Calculated properties

With non-SCC DFTB (tight binding), we obtain for coesite (SiO2) (space group C2/c) (+2.4% biaxial strain in the (100) plane, other dimensions held) an energy relative to the unstrained structure of 11.53 meV atom⁻¹ and a mean in-plane normal stress in the tension-positive convention of 7.172 GPa.
Calculations on MgNiCuZn (space group F-43m) (pressurized to 2.5 GPa) with DFT (r2SCAN) yield a lowest ω_opt(Γ) (< 0 if imaginary) of 147.6 cm⁻¹.
With DFT-PBEsol, we obtain for Ag2InAlS2Se2 (space group P1) a hole effective mass m_h* harmonically averaged over directions of 0.331 m0, a G_H of 17.14 GPa, a polycrystalline Young's modulus (Hill) of 46.98 GPa, a ν_VRH of 0.370 and a polycrystalline P-wave velocity of 4.058 km/s.
Calculations on LaInOSe2 (space group P4/nmm) with DFT-PBEsol yield a calculated band-gap energy of 0.77 eV.